Simulation summary

crystal	symmetry	method	result
BaPtCuIn5	Imm2	DFT (r2SCAN)	ρλ product along the least favorable axis 27.0 ×10⁻¹⁶ Ω m²
Sr2YAu4Ga3	P-4m2	DFT (r2SCAN)	ρλ product along the least favorable axis 34.6 ×10⁻¹⁶ Ω m²
Ti2NiRu	P4/mmm	DFT (r2SCAN)	ρλ product along the least favorable axis 22.5 ×10⁻¹⁶ Ω m²
Mn2Ni5Ge	Pbam	DFT (r2SCAN)	ρλ product along the least favorable axis 21.3 ×10⁻¹⁶ Ω m²; transport spin polarization 84 %
Ca3Au8Si3	C2/m	DFT (r2SCAN)	ρλ product along the least favorable axis 26.1 ×10⁻¹⁶ Ω m²
Ta6Nb5Sb	Immm	DFT (r2SCAN)	ρλ product along the least favorable axis 14.3 ×10⁻¹⁶ Ω m²
SrMgAgZn	R3m	DFT (r2SCAN)	ρλ product along the least favorable axis 18.1 ×10⁻¹⁶ Ω m²
BaMg2InSi	I4mm	DFT (r2SCAN)	ρλ product along the least favorable axis 56.6 ×10⁻¹⁶ Ω m²
La2Co3Si	R-3m	DFT (r2SCAN)	ρλ product along the least favorable axis 16.4 ×10⁻¹⁶ Ω m²; transport spin polarization 3 %
Hf2InB	P63/mmc	DFT (r2SCAN)	ρλ product along the least favorable axis 39.7 ×10⁻¹⁶ Ω m²
Zr12Al3Sb	Pmmm	DFT (r2SCAN)	ρλ product along the least favorable axis 19.7 ×10⁻¹⁶ Ω m²; transport spin polarization 18 %
Pt6Zn8Al	R-3	DFT (r2SCAN)	ρλ product along the least favorable axis 12.3 ×10⁻¹⁶ Ω m²
Zr3NiBi	P21/m	DFT (r2SCAN)	ρλ product along the least favorable axis 46.4 ×10⁻¹⁶ Ω m²
YNi2In3	Cmcm	DFT (r2SCAN)	ρλ product along the least favorable axis 18.9 ×10⁻¹⁶ Ω m²
ZrRhGa5	P4/mmm	DFT (r2SCAN)	ρλ product along the least favorable axis 24.9 ×10⁻¹⁶ Ω m²
Ba3PtSn3	C2/m	DFT (r2SCAN)	ρλ product along the least favorable axis 88.1 ×10⁻¹⁶ Ω m²